DFT results

Crystal & Symmetry & System & Method & Remark & Result \\
\hline
Cd₃HgS₂Se₂ & R3m, #160 & under biaxial strain of +1.6% in the (112̄0) plane, other dimensions fixed & DFT-HSE06 & - & mean NN distance 2.618 Å; min. Cd–1NN distance 2.582 Å; distance from Cd to its farthest first-shell neighbor 2.698 Å \\
Ti₂NbHfSi₄ & Pmmm, #47 & - & MACE-MPA-0 (machine-learned potential) & - & average volume per atom 15.7 Å³ per atom \\
YTi2S4I & P4/mmm & -2% biaxial strain in the (001) plane & DFT-PBEsol & - & average volume per atom 23.8 Å³ per atom \\
K2AgMnBr6 & C2/m & spins alternating (010) planes & DFT-PBEsol & - & total magnetic moment per atom 0.00 μB/atom \\
Cs4MgCdSn2 & C2/m & - & SOGGA & - & E_form -0.17 eV per atom \\
Ti5VAg8 & Cmmm & - & SevenNet-0 (machine-learned potential) & not the ground state & average volume per atom 17.4 Å³ per atom \\
LiSc2OsO6 & P21/c & +1% biaxial strain in the (001) plane & DFT-PBEsol & - & total magnetic moment per atom 0.30 μB/atom \\
HgGaCl₄ & P1̄, #2 & 1 GPa & r2SCAN+D3(BJ) & - & average volume per atom 25.1 Å³ per atom \\